Computed values

CaZn2F6 [P-31m] by DFT (r2SCAN) -> K0 84 GPa
La4 O19 Re6 [I23] by r2SCAN+DMFT at 600 K (remark: with mostly assumed scattering) -> electronic thermal conductivity κe in the paramagnetic state at 600 K from DMFT 2.6 W m⁻¹ K⁻¹, DMFT power factor in the paramagnetic state at 600 K 0.0 μW/(cm K²)
Ga1 Na1 Te4 Zn2 [I-42m] by r2SCANh -> theoretical lowest direct bandgap 2.02 eV, mass density 4.90 g cm⁻³, energy relative to competing phases 48 meV per atom
SrNiIn4 [Cmcm] by DFT (r2SCAN) -> middle principal plasma frequency normalised by the highest 0.79, solar absorptance of a flat surface 31 %, luminous transmittance in daylight (200 nm film) 0.00 %, LSPR quality factor −ε′/ε″ (λ = 555 nm) 0.58, reflectance at 555 nm 65 %, difference in reflectivity between polarization directions at a wavelength of 555 nm 6 points
Zr3AuS [Cmcm] by hybrid DFT (HSE06) -> theoretical band-gap energy 0.00 eV
LaRhSe3 [Pnma], temperature: 300, grain: 10 by Boltzmann equation in PET-MAD, on a structure that the potential relaxed and DFT didn't -> mean LTC in 10 nm grains at 300 K from Boltzmann transport calculations using a machine-learned force field 1.49 W m⁻¹ K⁻¹
Ba2 N3 U1 (001) [Cmme] by DFT (r2SCAN) -> ionization potential (IP) 2.44 eV
Ba5Bi2O2 [P4/mmm], (112) surface by r2SCAN+rVV10 -> ionization potential (IP) 3.06 eV
Ca1 Ho2 Zn3 (111) [P4/mmm] by DFT (r2SCAN) -> vacuum work function 3.25 eV
Na2 O9 Te4 [P-1] by DFT (r2SCAN) -> r2SCAN phonon thermal conductivity in the a direction at 300 K from Boltzmann transport theory 1.71 W m⁻¹ K⁻¹, component of the lattice thermal conductivity tensor along b at 300 K (DFT-r2SCAN, BTE) 1.26 W m⁻¹ K⁻¹, κph ∥ c (300 K, BTE, r2SCAN) 1.19 W m⁻¹ K⁻¹, phonon MFP at 50% of cumulative κL at 300 K from the Boltzmann transport equation with r2SCAN 14.0 nm, isotropic average of the lattice thermal conductivity tensor at 300 K without isotopic disorder (phonon Boltzmann equation, r2SCAN meta-GGA) 1.26 W m⁻¹ K⁻¹, Γ_4ph/Γ_total of heat-carrying phonons at 300 K (r2SCAN, BTE) 15.5 %
double perovskite Ba2NiMoO6 [Fm-3m], (210) surface by r2SCAN+U -> specific surface energy 1.14 J m-2
Li1 O10 V4 [Pm] by r2SCAN+U -> mass density 3.32 g cm⁻³, energy relative to competing phases 34 meV per atom
ordered Hg0.5Cd0.5Te [R3m] by vdW-DF3-opt2 -> E_f -0.22 eV per atom
Ca1 O5 Ti2 [Pmmn], temperature: 300, mass of: Ca, mass: 207.2 by Boltzmann equation in r2SCAN, with Ca's mass set to 207.2 -> κl,avg (300 K, BTE, r2SCAN, mass of one element modified) 4.47 W m⁻¹ K⁻¹, r2SCAN Boltzmann-transport lattice thermal conductivity κl along the best-conducting direction at 300 K after mass substitution on one element 6.23 W m⁻¹ K⁻¹, minimum over directions of the lattice thermal conductivity κl at 300 K from r2SCAN Boltzmann transport with mass substitution on one element 3.53 W m⁻¹ K⁻¹, r2SCAN-BTE phonon thermal conductivity anisotropy factor (highest/lowest direction) at 300 K after changing the atomic mass of one element 1.77, direction-averaged κL at 300 K without isotope scattering (r2SCAN phonon BTE, modified atomic mass for one element) 4.51 W m⁻¹ K⁻¹, average frequency-normalised phonon broadening at 300 K from Boltzmann transport in r2SCAN with a modified mass for one element 2.43 %
ordered Zr0.5Ti2.5N2 (100) [C2/m] by DFT (r2SCAN) -> specific surface energy 1.67 J m-2
Os1 Sc2 Zn1 [Fm-3m] by DFT (r2SCAN) -> E_f -0.48 eV per atom
Ba3MnO5 [I4/mcm] by r2SCAN+U -> E_f -2.64 eV per atom
pyroxene-type BiGaO3 by hybrid DFT (HSE06) -> theoretical band-gap energy 3.15 eV
Cl6 Cr1 Na1 Rb2 [Fm-3m] by hybrid DFT (HSE06) -> theoretical band-gap energy 3.88 eV
chalcopyrite Ga0.5Al0.5As [I-42d] by DFT (r2SCAN) -> theoretical band-gap energy 1.78 eV
Ga1 Li1 S1 Te1 [I2_12_12_1] by phonons at Γ and the response to a field (r2SCAN+rVV10) -> zero-frequency dielectric constant ε(0) given to AMSET 8.7, effective polar-optical-phonon (POP) energy 38 meV
Ag1 Cd2 Ga1 S2 Se2 (31-3) [Cm] by r2SCAN+rVV10 -> specific surface energy 0.43 J m-2
c-In2O3 by r2SCAN+rVV10 -> magnetic moment per atom 0.00 μ_B/atom
Fe1 O7 Sr3 Ti1 [I4mm] by r2SCAN+U -> mass density 5.21 g cm⁻³, energy relative to competing phases 5 meV per atom, D(EF) 0.06 per eV per atom